{"formula": "rutile germanium dioxide (110) surface", "sg": "P4_2/mnm", "case": "12.5 Å film", "xc": "PBE+D3(BJ)", "ionisation energy [eV]": 7.78}
{"formula": "Pb4SnSe4Te", "sg": "R3m", "case": "(11-20) surface, 8.7 Å film", "xc": "WC", "ionisation energy [eV]": 4.57}
{"formula": "tetragonal tin diselenide (110) surface", "sg": "I-42d", "case": "13.4 Å film", "xc": "DFT-r2SCAN", "ionisation energy [eV]": 6.32}
{"formula": "monoclinic SnPtS4", "sg": "C2/m", "case": "sheet, 2 layers", "xc": "PBE+D3(BJ)", "ionisation energy [eV]": 6.02}
{"formula": "rock-salt lithium chloride (110) surface", "case": "10.7 Å film", "xc": "DFT-PBEsol", "ionisation energy [eV]": 6.71}
{"formula": "rhombohedral SnPbSTe (11-20) surface", "sg": "R3m", "case": "6.6 Å film", "xc": "DFT-PBE", "ionisation energy [eV]": 4.45}
{"formula": "trigonal HfSSe", "sg": "P3m1", "case": "sheet, 1 layer", "xc": "DFT (LDA)", "ionisation energy [eV]": 5.88}
{"formula": "SnGeS4", "sg": "P2/m", "case": "sheet, 2 layers", "xc": "PBE0@PBE", "ionisation energy [eV]": 7.39}
{"formula": "orthorhombic BaF2", "sg": "Pnma", "case": "(001) surface, 8.0 Å film", "xc": "HSE03", "ionisation energy [eV]": 8.21}
{"formula": "polar orthorhombic zirconia (100) surface", "case": "5.3 Å film", "xc": "DFT-PBE", "ionisation energy [eV]": 7.27}
{"formula": "trigonal Sn3Ge (11-20) surface", "sg": "P3m1", "case": "9.1 Å film, hydrogen-capped", "xc": "DFT-r2SCAN", "ionisation energy [eV]": 4.80}
{"formula": "orthorhombic InGaAsP (010) surface", "sg": "Pmc2_1", "case": "21.5 Å film", "xc": "DFT-PBE", "ionisation energy [eV]": 4.81}
{"formula": "3C-silicon carbide (110) surface", "case": "9.3 Å film, hydrogen-capped", "xc": "DFT-PBE", "ionisation energy [eV]": 5.10}
{"formula": "trigonal Hg2ZnS2Se (11-20) surface", "sg": "P3m1", "case": "4.2 Å film", "xc": "r2SCAN+D3(BJ)-ATM", "ionisation energy [eV]": 5.97}
{"formula": "rhombohedral bismuth selenide", "sg": "R-3m", "case": "sheet, 2 layers", "xc": "r2SCAN+D3(BJ)", "ionisation energy [eV]": 5.76}
{"formula": "monoclinic SnPtS2Se2", "sg": "Pm", "case": "sheet, 2 layers", "xc": "rev-vdW-DF2", "remark": "doubtful", "ionisation energy [eV]": 5.43}